Calculated properties

crystal	case	method	remark	result
one tungsten atom incorporated on the cobalt sublattice of CoSi at 0.9 Å below the Co/Si-terminated (100) face	-	rev-vdW-DF2	this method missed its lab check on pure metals; the clean slab may be magnetic	substitution energy of W for Co relative to solid W and ferromagnetic bulk Co 1.53 eV
In substituting for one Mo atom at a depth of 4.4 Å in Mo(110)	-	BEEF-vdW on rescaled rev-vdW-DF2 geometries	the same calculation in rev-vdW-DF2 missed its lab check on pure metals	reaction energy of In-for-Mo substitution by InH3 gas, with 3/2 H2(g) and solid Mo as by-products -0.95 eV
substitutional P (Si site, 1.4 Å deep) in Si-terminated RhSi(011) (MnP prototype)	indexed with b < a < c	BEEF-vdW on rescaled rev-vdW-DF2 geometries	the same calculation in rev-vdW-DF2 missed its lab check on pure metals	reaction energy of P-for-Si substitution by PH3 gas, with 3/2 H2(g) and solid Si as by-products -0.16 eV; energy of segregation from the corresponding site 4.2 Å deep to this site (negative if favorable) -0.17 eV
Pt in place of one Rh atom 4.5 Å below the stepped Rh(211) surface	-	RPBE on rescaled rev-vdW-DF2 geometries	the same calculation in rev-vdW-DF2 missed its lab check on pure metals	E_f(Pt_Rh) with respect to solid Pt and Rh -0.06 eV
Pd in place of one Si atom 4.4 Å below the Si-terminated C54-TiSi2(111) surface	axes a < b < c	BEEF-vdW on rescaled rev-vdW-DF2 geometries	the same calculation in rev-vdW-DF2 missed its lab check on pure metals; the clean surface is partly reconstructed	E_f(Pd_Si) with respect to solid Pd and Si 0.83 eV
F-substituted Cu(100) (one host atom replaced in the top layer)	off-site relaxation of F	rev-vdW-DF2	this method missed its lab check on pure metals	substitutional formation energy E_f (μ_F from gaseous HF minus 1/2 H2, μ_Cu from bulk solid Cu) -0.08 eV; energy of segregation from the corresponding site 5.4 Å deep to this site (negative if favorable) -1.92 eV
Ga in place of one Si atom 2.7 Å below the Si-terminated hexagonal MoSi2(10-11) surface	-	r2SCAN+rVV10 on rescaled rev-vdW-DF2 geometries	the same calculation in rev-vdW-DF2 missed its lab check on pure metals	reaction energy of Ga-for-Si substitution by GaH3 gas, with 3/2 H2(g) and solid Si as by-products -1.08 eV; energy of segregation from the corresponding site 4.5 Å deep to this site (negative if favorable) 0.00 eV
C-substituted Ru(10-10) (one host atom replaced in the top layer)	off-site relaxation of C	RPBE on rescaled rev-vdW-DF2 geometries	the same calculation in rev-vdW-DF2 missed its lab check on pure metals	formation energy of substitutional C at the Ru site with respect to CH4(g) − 2 H2(g) and Ru(s) 2.79 eV; energy of segregation from the corresponding site 4.6 Å deep to this site (negative if favorable) -1.88 eV